First-principles data

formula  symmetry  functional  result
Ba2ScBiZr2O9  Cmmm  r²SCAN  calculated density 6.576 g cm⁻³; ⟨d_NN⟩ 2.213 Å; lattice parameter a 5.909 Å; b-axis lattice constant 17.57 Å; c-axis lattice parameter 4.161 Å; avg. NN distance at the Zr site (6 neighbors) 2.084 Å
Ir1 Nb2 O8 W1  Imm2, #44  r²SCAN  calculated density 8.331 g cm⁻³; ⟨d_NN⟩ 1.996 Å; lattice parameter a 6.868 Å; b-axis lattice constant 6.920 Å; c-axis lattice parameter 5.786 Å; avg. NN distance at the W site (6 neighbors) 2.006 Å
Al1 Ba1 O4 Y1  Imma, #74  HSE  calculated density 5.158 g cm⁻³; ⟨d_NN⟩ 2.087 Å; lattice parameter a 6.280 Å; b-axis lattice constant 6.977 Å; c-axis lattice parameter 9.323 Å; avg. NN distance at the Y site (6 neighbors) 2.276 Å
C6H11NS5  P1, #1  r²SCAN+D3(BJ)  calculated density 1.591 g cm⁻³; ⟨d_NN⟩ 1.220 Å; lattice parameter a 6.420 Å; b-axis lattice constant 6.993 Å; c-axis lattice parameter 7.498 Å; average first-shell bond length around the S site 1.482 Å
ordered Zn0.4Hg0.6Te  I-4m2, #119  GGA-PBEsol  calculated density 7.150 g cm⁻³; ⟨d_NN⟩ 2.715 Å; lattice parameter a 4.481 Å; c-axis lattice parameter 31.70 Å; avg. NN distance at the Zn site (4 neighbors) 2.656 Å
Al1 Bi2 In4 P3  I-4m2, #119  r²SCAN  calculated density 5.668 g cm⁻³; ⟨d_NN⟩ 2.630 Å; lattice parameter a 4.364 Å; c-axis lattice parameter 30.69 Å; avg. NN distance at the Bi site (4 neighbors) 2.784 Å
Al1 Mg1 Sb1 Te4  I-4, #82  r²SCAN  calculated density 4.572 g cm⁻³; ⟨d_NN⟩ 2.719 Å; lattice parameter a 6.246 Å; c-axis lattice parameter 12.72 Å; avg. NN distance at the Sb site (4 neighbors) 2.998 Å
Pb2 S4 Se1 Zn3  I-4m2, #119  r²SCAN  calculated density 5.391 g cm⁻³; ⟨d_NN⟩ 2.509 Å; lattice parameter a 3.991 Å; c-axis lattice parameter 31.63 Å; avg. NN distance at the Pb site (4 neighbors) 2.863 Å